Computed values

| compound | system | functional | remark | result |
|---|---|---|---|---|
| aqueous B(OH)₂-OSi(OH)₃ + H2O reaction (B-O cleavage, borosilicate glass cluster model) | no further explicit waters, etchant at 1 mol/L, direct path with no adduct | ωB97M-V/SMD//B3LYP-D4 | this method missed its lab check | ΔG of the reactant complex vs. separated reactants (25 °C) 9.3 kJ/mol; free energy of the activated complex relative to the isolated reactants, new B-O bond forming as an old B-O bond breaks with H transfer, 25 °C 140.3 kJ/mol; Gibbs free energy change from the separated reactants to the product complex at 25 °C 8.1 kJ/mol |
| the aqueous cleavage of the Si-C bond of Si(OH)-CH2 at a corner of the cage Si4(CH2)6, whose other corners bear H (a cluster model of SiC) by acid hydrolysis with H3O⁺ | 3 further explicit waters, etchant at 1 mol/L, dissociative path | ωB97M-V/C-PCM//B3LYP-D4 | this method missed its lab check; probably too high, as the hydronium must stay beside the bond | ΔG of the reactant complex vs. separated reactants (25 °C) 30.4 kJ/mol; Gibbs energy of the first transition state relative to the separated reactants (Si-C breaks and 3 H transfers, 25 °C) 156.2 kJ/mol; ΔG(separated reactants → intermediate) for bond cleavage without replacement at 25 °C 64.9 kJ/mol; Gibbs free energy change from the separated reactants to the product complex at 25 °C -37.4 kJ/mol |
| oxidation of the Al–As bond in the AlAs cluster model AlCl₂(H₂O)-AsH₂ by Br₂ in aqueous solution | 3 extra explicit H2O, [etchant] = 1 M, multistep oxidation pathway | PBE0-D3(BJ)/SMD//B3LYP-D4 | this method missed its lab check; includes the metal's uptake of water; the metal may hold too few waters | ΔG of the reactant complex vs. separated reactants (25 °C) -13.6 kJ/mol; Gibbs energy of the intermediate relative to the separated reactants (with the bond whole and no new group other than water on the metal after the oxidant has split, 25 °C) -245.0 kJ/mol; ΔG_TS2 relative to the free reactants (Al-As breaking, T = 25 °C) -240.3 kJ/mol; Gibbs free energy change from the separated reactants to the product complex at 25 °C -280.0 kJ/mol |
| aqueous HF–HCl etching of the Si-O bond of Si(OH)₂-O in the ring cluster Si(OH)₂O(SiH₂O) (model of strained SiO₂) | 3 extra explicit H2O, [preassociated etchant] = 1 M, associative mechanism | PBE0-D3(BJ)/SMD//B3LYP-D4 | this method missed its lab check | ΔG of the reactant complex vs. separated reactants (25 °C) 10.0 kJ/mol; ΔG of TS1 for Si-F bond formation at 25 °C with respect to the separate reactants 29.3 kJ/mol; Gibbs free energy change from the separated reactants to the product complex at 25 °C -106.9 kJ/mol |
| the aqueous oxidation of the Si-Ge bond of SiH3-GeH3 (a cluster model of SiGe) by H2O2 with HCl | 3 further explicit waters, etchant at 1 mol/L, its parts already together, one-step oxidation | r2SCAN-D4/SMD//B3LYP-D4 | this method missed its lab check | ΔG of the reactant complex vs. separated reactants (25 °C) 30.1 kJ/mol; ΔG‡ (separated-reactant reference), Si-O and Ge-O formation with Si-Ge and O-O rupture and 2 H transfers, 25 °C 97.5 kJ/mol; Gibbs free energy change from the separated reactants to the product complex at 25 °C -402.1 kJ/mol |
| H₂PO₄⁻-mediated Si–O bond scission in the SiO₂ model cluster Si(OSiH₃)₂(OH)-OH in water | 3 added explicit waters, c(etchant) = 1 mol/L, along the associative path | ωB97M-V/C-PCM//B3LYP-D4 | this method missed its lab check | ΔG of the reactant complex vs. separated reactants (25 °C) 1.3 kJ/mol; ΔG of TS1 for Si-O bond formation at 25 °C with respect to the separate reactants 27.5 kJ/mol; relative free energy ΔG of the adduct IM1 at 25 °C (separated reactants taken as zero) 26.1 kJ/mol; Gibbs free energy of the second transition state (H transfer) relative to the separated reactants at 25 °C 43.1 kJ/mol; G_rel of intermediate 2 (adduct, 25 °C, reference: reactants at infinite separation) 39.8 kJ/mol; TS3 free energy vs. free reactants (Si-O bond rupture, 25 °C) 40.9 kJ/mol |
| the aqueous cleavage of the Hf-N bond of HfF3-NH2 (a cluster model of the oxidised surface of a nitride of Hf) by F⁻ | 3 further explicit waters, etchant at 1 mol/L, a path on which the metal first binds the new group | ωB97M-V/SMD//B3LYP-D4 | this method missed its lab check; includes the metal's uptake of water; the metal may hold too few waters | ΔG of the reactant complex vs. separated reactants (25 °C) -149.5 kJ/mol; ΔG of TS1 for Hf-F bond formation at 25 °C with respect to the separate reactants -115.7 kJ/mol; Gibbs free energy of the intermediate (bond intact, new non-water ligand on the metal) relative to the separated reactants at 25 °C -187.4 kJ/mol; ΔG_TS2 relative to the free reactants (Hf-N breaking, T = 25 °C) -138.5 kJ/mol; Gibbs free energy change from the separated reactants to the product complex at 25 °C -181.2 kJ/mol |
| Zr–O bond cleavage in Zr(OH)₃-OZr(OH)₃ (a cluster model of ZrO₂) by HF in aqueous solution | 4 added explicit waters, c(etchant) = 1 mol/L, via initial addition of the new group to the metal | LC-ωPBE-D3(BJ)/SMD//B3LYP-D4 | this method missed its lab check; includes the metal's uptake of water; the metal may hold too few waters; forms with a further bridge, which can be much lower, were left out | ΔG of the reactant complex vs. separated reactants (25 °C) -88.7 kJ/mol; ΔG of TS1 for Zr-F bond formation at 25 °C with respect to the separate reactants -55.7 kJ/mol; Gibbs energy change at 25 °C from the separated reactants to the first intermediate (bond uncleaved, metal bearing a new group other than water) -120.2 kJ/mol; relative Gibbs energy of TS2 (2 H transfers, 25 °C, separated reactants = 0) -97.0 kJ/mol; ΔG(separated reactants → Int2) at 25 °C, with the bond still intact and a new ligand other than water on the metal -134.1 kJ/mol; ΔG‡ of TS3 (step with 2 H transfers) with respect to the separated reactants at 25 °C -83.8 kJ/mol |
| H₃PO₄-assisted hydrolysis of the Ge-H bond in GeH₂(GeH₃)-H, a Ge cluster model, in water | with 3 extra water molecules treated explicitly, 1 mol L⁻¹ etchant, direct pathway involving no adduct | PBE0-D3(BJ)/SMD//B3LYP-D4 | this method missed its lab check | ΔG of the reactant complex vs. separated reactants (25 °C) 28.8 kJ/mol; free energy barrier measured from the isolated reactants at 25 °C for forming Ge–O and breaking Ge–H with 2 H transfers 146.7 kJ/mol; Gibbs free energy change from the separated reactants to the product complex at 25 °C 35.2 kJ/mol |
| aqueous cleavage of the Sn-O bond of Sn(CH3)2(OH)-OSn(OH)2CH3 (a cluster model of a tin-oxo resist) by water | hydrolysis in pure water, 3 additional explicit water molecules | r2SCAN-D4/SMD//B3LYP-D4 | this method missed its lab check; includes the metal's uptake of water; the metal may hold too few waters; forms with a further bridge, which can be much lower, were left out | ΔG of the reactant complex vs. separated reactants (25 °C) -11.2 kJ/mol; Gibbs free energy change from the separated reactants to the product complex at 25 °C -3.7 kJ/mol |
| Si(OSiH₃)₂F-OSiH₃ + H2O Si-O bond-cleavage step in water with CH3COOH help, on a cluster model of SiO₂ | 3 added explicit waters, c(etchant) = 1 mol/L, along the associative path | LC-ωPBE-D3(BJ)/SMD//B3LYP-D4 | this method missed its lab check | ΔG of the reactant complex vs. separated reactants (25 °C) 29.1 kJ/mol; ΔG of TS1 for Si-O bond formation at 25 °C with respect to the separate reactants 50.6 kJ/mol; ΔG(INT) vs. separated reactants (adduct, 25 °C) 38.8 kJ/mol; ΔG_TS2 (Si-O breaking + 2 H transfers, T = 25 °C, relative to the free reactants) 58.9 kJ/mol; Gibbs free energy change from the separated reactants to the product complex at 25 °C 29.6 kJ/mol |
| aqueous cleavage of the Si-Si bond of Si(OH)F-Si on an edge of a ten-atom silicon cage capped with H, as on a (100) face (a cluster model of silicon), by water (helped by H₃PO₄) | 3 added explicit waters, c(etchant) = 1 mol/L, along the associative path | ωB97M-V/C-PCM//B3LYP-D4 | this method missed its lab check | ΔG of the reactant complex vs. separated reactants (25 °C) 15.7 kJ/mol; relative free energy ΔG of the adduct IM1 at 25 °C (separated reactants taken as zero) 102.0 kJ/mol; G(TS2) − G(separated reactants) for the Si–Si bond-breaking step at 25 °C 92.8 kJ/mol; Gibbs energy of the 2nd intermediate with respect to the infinitely separated reactants at 25 °C (bond ruptured, new group attached to the centre) 77.2 kJ/mol; ΔG‡ for H transfer via TS3 measured from the separated reactants at 25 °C 89.2 kJ/mol; Gibbs free energy change from the separated reactants to the product complex at 25 °C -61.5 kJ/mol |
| Hf–N bond cleavage in Hf(OH)₃-NH₂ (a cluster model of an oxidized hafnium nitride surface) by HCl in aqueous solution | extra explicit H2O: 3, etchant: 1 mol/L, preassociated, pathway: metal binds incoming ligand first | ωB97M-V/SMD//B3LYP-D4 | this method missed its lab check; includes the metal's uptake of water; the metal may hold too few waters | ΔG of the reactant complex vs. separated reactants (25 °C) -162.6 kJ/mol; ΔG of TS1 for Hf-Cl bond formation at 25 °C with respect to the separate reactants -122.1 kJ/mol; Gibbs free energy of the intermediate (bond intact, new non-water ligand on the metal) relative to the separated reactants at 25 °C -159.5 kJ/mol; ΔG_TS2 (Hf-N breaking + H transfer, T = 25 °C, relative to the free reactants) -98.1 kJ/mol; Gibbs free energy change from the separated reactants to the product complex at 25 °C -157.4 kJ/mol |
| Si–N bond cleavage in SiF₃-N(CH₃)SiH₃ (a cluster model of SiCN) by HF in aqueous solution | 3 added explicit waters, c(etchant) = 1 mol/L, along the associative path | ωB97M-V/SMD//B3LYP-D4 | this method missed its lab check | ΔG of the reactant complex vs. separated reactants (25 °C) 30.3 kJ/mol; G_rel of the Si–F bond-forming, H-transfer transition state TS1 (25 °C, zero at separated reactants) 33.6 kJ/mol; relative free energy ΔG of the adduct IM1 at 25 °C (separated reactants taken as zero) 8.7 kJ/mol; G_rel of intermediate 2 (adduct, 25 °C, reference: reactants at infinite separation) -28.2 kJ/mol; Gibbs energy ΔG of transition state 3 (silicon–oxygen bond formation) at 25 °C with respect to the reactants at infinite separation -16.9 kJ/mol; Gibbs energy of the third reaction intermediate (adduct) minus the summed Gibbs energies of the individual reactants at 25 °C -55.7 kJ/mol |
| the aqueous cleavage of the Si-N bond of SiF3-N(CH3)SiH3 (a cluster model of SiCN) by F⁻ | 3 further explicit waters, etchant at 1 mol/L, associative path | PBE0-D3(BJ)/SMD//B3LYP-D4 | this method missed its lab check | ΔG of the reactant complex vs. separated reactants (25 °C) 38.4 kJ/mol; relative free energy ΔG of the adduct IM1 at 25 °C (separated reactants taken as zero) -14.3 kJ/mol; ΔG‡(TS2) with respect to the separated reactants for Si–O bond formation at 25 °C 21.9 kJ/mol; G_rel of intermediate 2 (adduct, 25 °C, reference: reactants at infinite separation) 17.2 kJ/mol; ΔG‡ of TS3 (step with 2 H transfers) with respect to the separated reactants at 25 °C 19.1 kJ/mol; Gibbs energy of the third reaction intermediate (adduct) minus the summed Gibbs energies of the individual reactants at 25 °C -42.3 kJ/mol |
| the aqueous cleavage of the Si-Ge bond of SiH2(GeH3)-GeH3 (a cluster model of SiGe) by F⁻ | 4 further explicit waters, etchant at 1 mol/L, associative path | r2SCAN-D4/SMD//B3LYP-D4 | this method missed its lab check | ΔG of the reactant complex vs. separated reactants (25 °C) 25.8 kJ/mol; ΔG of TS1 for Si-F bond formation at 25 °C with respect to the separate reactants 53.2 kJ/mol; relative free energy ΔG of the adduct IM1 at 25 °C (separated reactants taken as zero) 44.0 kJ/mol; Gibbs energy of the 2nd intermediate with respect to the infinitely separated reactants at 25 °C (bond ruptured, new group attached to the centre) 66.7 kJ/mol; G_rel of intermediate 3 (bond cleaved, new substituent on the central atom, 25 °C, zero at isolated reactants) 71.1 kJ/mol; ΔG‡ of TS4 (H transfer) measured from the separated reactants at 25 °C 71.3 kJ/mol |
| the aqueous oxidation of the In-P bond of InCl2(H2O)-PH2 (a cluster model of InP) by Br2 | 3 further explicit waters, etchant at 1 mol/L, multistep oxidation | ωB97M-V/SMD//B3LYP-D4 | this method missed its lab check; includes the metal's uptake of water; the metal may hold too few waters | ΔG of the reactant complex vs. separated reactants (25 °C) 11.5 kJ/mol |
| wet-chemical Ge-Si bond oxidation in SiGe (GeH₂(OH)-SiH₃ cluster) by aqueous H₂O₂ containing HF | 3 extra explicit H2O, preassociated etchant at 1 mol/L, multistep oxidation | r2SCAN-D4/SMD//B3LYP-D4 | this method missed its lab check | ΔG of the reactant complex vs. separated reactants (25 °C) 9.6 kJ/mol; ΔG of the pre-cleavage intermediate measured from the separated reactants at 25 °C 25.6 kJ/mol; Gibbs energy of the second transition state relative to the separated reactants (Ge-O forms, Si-O forms, Ge-Si breaks, O-O breaks and 2 H transfers, 25 °C) 49.2 kJ/mol; Gibbs free energy change from the separated reactants to the product complex at 25 °C -434.0 kJ/mol |
| OH⁻-mediated Ge–Si bond breaking with N(CH₃)₄⁺ participation in the SiGe model compound Ge(SiH₃)₃-SiH₃ in water | with 3 extra waters treated explicitly, 1 mol L⁻¹ preassembled etchant, direct pathway involving no adduct | r2SCAN-D4/SMD//B3LYP-D4 | this method missed its lab check | ΔG of the reactant complex vs. separated reactants (25 °C) 30.8 kJ/mol; intermediate free energy referenced to the free reactants (bond broken, entering group bonded to the centre, 25 °C) 119.9 kJ/mol; Gibbs free energy of the second transition state (H transfer) relative to the separated reactants at 25 °C 117.2 kJ/mol; Gibbs free energy change from the separated reactants to the product complex at 25 °C 35.9 kJ/mol |
| the aqueous cleavage of the Ge-O bond of Ge(OH)F2-OSiH3 (a cluster model of SiGe's oxide) by HCl | 3 further explicit waters, etchant at 1 mol/L, its parts already together, associative path | ωB97M-V/SMD//B3LYP-D4 | this method missed its lab check | ΔG of the reactant complex vs. separated reactants (25 °C) 22.5 kJ/mol; ΔG of TS1 for Ge-Cl bond formation at 25 °C with respect to the separate reactants 24.9 kJ/mol; relative free energy ΔG of the adduct IM1 at 25 °C (separated reactants taken as zero) -10.5 kJ/mol; relative Gibbs energy of TS2 (Ge-O formation and H transfer, 25 °C, separated reactants = 0) 9.1 kJ/mol; G_rel of intermediate 2 (adduct, 25 °C, reference: reactants at infinite separation) -22.5 kJ/mol; ΔG‡ of TS3 (step with 2 H transfers) with respect to the separated reactants at 25 °C 2.9 kJ/mol |
| aqueous cleavage of the Si-C bond of SiF3-C≡CH (a cluster model of a low-k film, as made or after a plasma) by water | model with 3 extra explicit waters, reacting associatively in pure water | r2SCAN-D4/SMD//B3LYP-D4 | this method missed its lab check | ΔG of the reactant complex vs. separated reactants (25 °C) 18.8 kJ/mol; relative free energy ΔG of the adduct IM1 at 25 °C (separated reactants taken as zero) -1.3 kJ/mol; G_rel of intermediate 2 (adduct, 25 °C, reference: reactants at infinite separation) -6.7 kJ/mol; Gibbs energy of the third transition state relative to the separated reactants (Si-C breaks and 2 H transfers, 25 °C) 56.0 kJ/mol; Gibbs free energy change from the separated reactants to the product complex at 25 °C -51.6 kJ/mol |
| aqueous cleavage of the Si-C bond of Si(OH)-CH2 at a corner of the cage Si4(CH2)6, whose other corners bear H (a cluster model of SiC) by water | explicit solvation +3 H2O, pure water, dissociative mechanism | ωB97M-V/SMD//B3LYP-D4 | this method missed its lab check | ΔG of the reactant complex vs. separated reactants (25 °C) 18.2 kJ/mol; Gibbs energy of the first transition state relative to the separated reactants (Si-C breaks and 3 H transfers, 25 °C) 208.5 kJ/mol; ΔG(separated reactants → intermediate) for bond cleavage without replacement at 25 °C 107.5 kJ/mol; Gibbs free energy change from the separated reactants to the product complex at 25 °C -54.9 kJ/mol |
| the aqueous cleavage of the In-P bond of In(OH)2(H2O)-PH2 (a cluster model of InP) by HF | 2 further explicit waters, etchant at 1 mol/L, a path on which the metal first binds the new group | ωB97M-V/SMD//B3LYP-D4 | this method missed its lab check; includes the metal's uptake of water; the metal may hold too few waters | ΔG of the reactant complex vs. separated reactants (25 °C) -14.0 kJ/mol; free energy of TS1 (H transfer) relative to isolated reactants at 25 °C 64.8 kJ/mol; relative free energy of intermediate 1 from the separated reactants, bond intact and no new group except water on the metal, 25 °C 20.0 kJ/mol; relative Gibbs free energy of transition state 2 vs. separated reactants, In–F bond forming and In–O bond breaking, at 25 °C 42.3 kJ/mol; ΔG(separated reactants → Int2) at 25 °C, with the bond still intact and a new ligand other than water on the metal 5.2 kJ/mol; TS3 free energy vs. free reactants (In-P bond rupture, 25 °C) 8.9 kJ/mol |
| aqueous oxidation of the Si-P bond of Si(OH)3-PH2 (a cluster model of phosphorus-doped silicon) by peracetic acid | 3 extra explicit H2O, [etchant] = 1 M, multistep oxidation pathway | PBE0-D3(BJ)/SMD//B3LYP-D4 | this method missed its lab check | ΔG of the reactant complex vs. separated reactants (25 °C) 16.5 kJ/mol; Gibbs energy of the first transition state relative to the separated reactants (P-O forms, O-O breaks and H transfer, 25 °C) 67.9 kJ/mol; Gibbs energy of the first intermediate relative to the separated reactants (with the bond whole after the oxidant has split, 25 °C) -318.3 kJ/mol; ΔG‡(TS2) with respect to the separated reactants for Si–O bond formation at 25 °C -283.0 kJ/mol; Gibbs energy of the second intermediate relative to the separated reactants (adduct after the oxidant has split, 25 °C) -300.1 kJ/mol; Gibbs free energy change from the separated reactants to the product complex at 25 °C -401.3 kJ/mol |
| aqueous-phase reaction of two molecules of HF with the low-k SiCOH model cluster Si(CH₃)(OH)₂–OSiH₃ that breaks the Si–O bond | 3 extra explicit H2O, [preassociated etchant] = 1 M, associative mechanism | PBE0-D3(BJ)/SMD//B3LYP-D4 | this method missed its lab check | ΔG of the reactant complex vs. separated reactants (25 °C) 18.0 kJ/mol |
| HF₂⁻-mediated Ge–Si bond breaking with NH₄⁺ participation in the SiGe model compound Ge(SiH₃)₂(OH)-SiH₃ in water | with 3 extra waters treated explicitly, 1 mol L⁻¹ preassembled etchant, direct pathway involving no adduct | ωB97M-V/C-PCM//B3LYP-D4 | this method missed its lab check | ΔG of the reactant complex vs. separated reactants (25 °C) 23.0 kJ/mol; intermediate free energy referenced to the free reactants (bond broken, entering group bonded to the centre, 25 °C) 156.9 kJ/mol; Gibbs free energy change from the separated reactants to the product complex at 25 °C -7.8 kJ/mol |
| oxidation of the Zn–S bond in the ZnS cluster model Zn(OH)(H₂O)₂-SH by H₂O₂ in aqueous solution | 3 extra explicit H2O, [etchant] = 1 M, multistep oxidation pathway | PBE0-D3(BJ)/SMD//B3LYP-D4 | this method missed its lab check; includes the metal's uptake of water; the metal may hold too few waters | ΔG of the reactant complex vs. separated reactants (25 °C) -13.7 kJ/mol; G_rel of the Zn–O bond-forming, H-transfer transition state TS1 (25 °C, zero at separated reactants) 19.2 kJ/mol; Gibbs free energy of the intermediate (bond intact, new non-water ligand on the metal) relative to the separated reactants at 25 °C -7.5 kJ/mol; Gibbs energy of the second transition state relative to the separated reactants (Zn-O forms, S-O forms, Zn-S breaks, O-O breaks and H transfer, 25 °C) 99.5 kJ/mol; Gibbs free energy change from the separated reactants to the product complex at 25 °C -164.1 kJ/mol |
| scission of the Si-N bond of SiF₃-N(SiH₃)₂ (a Si3N4 model cluster) by HF₂⁻ in aqueous solution | 2 added explicit waters, c(etchant) = 1 mol/L, along the associative path | ωB97M-V/C-PCM//B3LYP-D4 | this method missed its lab check | ΔG of the reactant complex vs. separated reactants (25 °C) 27.3 kJ/mol; G_rel of the Si–F bond-forming, H-transfer transition state TS1 (25 °C, zero at separated reactants) 27.7 kJ/mol; relative free energy ΔG of the adduct IM1 at 25 °C (separated reactants taken as zero) -23.3 kJ/mol; relative Gibbs energy of TS2 (Si-F formation and H transfer, 25 °C, separated reactants = 0) 6.0 kJ/mol; G_rel of intermediate 2 (adduct, 25 °C, reference: reactants at infinite separation) 10.1 kJ/mol; ΔG‡ of TS3 (step with 2 H transfers) with respect to the separated reactants at 25 °C 30.5 kJ/mol |
| the aqueous cleavage of the Si-O bond of Si(NH2)3-OSiH3 (a cluster model of silicon oxynitride) by water (helped by NH3) | 3 further explicit waters, etchant at 1 mol/L, associative path | ωB97M-V/SMD//B3LYP-D4 | this method missed its lab check | ΔG of the reactant complex vs. separated reactants (25 °C) 20.3 kJ/mol; G_rel of the Si–O bond-forming, H-transfer transition state TS1 (25 °C, zero at separated reactants) 49.9 kJ/mol; relative free energy ΔG of the adduct IM1 at 25 °C (separated reactants taken as zero) 49.4 kJ/mol; G_rel of intermediate 2 (adduct, 25 °C, reference: reactants at infinite separation) -5.6 kJ/mol; TS3 free energy vs. free reactants (Si-O bond rupture, 25 °C) 62.4 kJ/mol; Gibbs free energy change from the separated reactants to the product complex at 25 °C -13.7 kJ/mol |
| the aqueous cleavage of the Si-N bond of Si(NH2)(OH)2-N(SiH3)2 (a cluster model of silicon nitride) by HF with H3PO4 | 3 further explicit waters, etchant at 1 mol/L, its parts already together, associative path | r2SCAN-D4/SMD//B3LYP-D4 | this method missed its lab check | ΔG of the reactant complex vs. separated reactants (25 °C) -25.3 kJ/mol; G_rel of the Si–F bond-forming, H-transfer transition state TS1 (25 °C, zero at separated reactants) -8.1 kJ/mol; relative free energy ΔG of the adduct IM1 at 25 °C (separated reactants taken as zero) -37.2 kJ/mol; Gibbs free energy of the second transition state (H transfer) relative to the separated reactants at 25 °C -31.2 kJ/mol; G_rel of intermediate 2 (adduct, 25 °C, reference: reactants at infinite separation) -30.0 kJ/mol; TS3 free energy vs. free reactants (Si-N bond rupture, 25 °C) -16.5 kJ/mol |
| Zn(OH)(H₂O)₂–SeH + H2O (aqueous Zn–Se cleavage, ZnSe cluster model) | hydrolysis in pure water, 3 additional explicit water molecules | LC-ωPBE-D3(BJ)/SMD//B3LYP-D4 | this method missed its lab check; includes the metal's uptake of water; the metal may hold too few waters | ΔG of the reactant complex vs. separated reactants (25 °C) -8.7 kJ/mol; free energy change from the separate reactants to the Zn-Se bond-breaking transition state at 25 °C 44.7 kJ/mol; Gibbs free energy change from the separated reactants to the product complex at 25 °C 44.3 kJ/mol |
| wet-chemical oxidation of the Ge-Ge bond in the germanium model cluster Ge(GeH₃)₃-GeH₃ by aqueous peracetic acid containing HF | 1 mol dm⁻³ preassociated etchant, 3 further water molecules treated explicitly, oxidation in one elementary step | PBE0-D3(BJ)/SMD//B3LYP-D4 | this method missed its lab check | ΔG of the reactant complex vs. separated reactants (25 °C) 14.7 kJ/mol; ΔGTS relative to separated reactants, 2 Ge-O bond formations, Ge-Ge scission and O-O scission, 25 °C 130.7 kJ/mol; Gibbs free energy change from the separated reactants to the product complex at 25 °C -312.9 kJ/mol |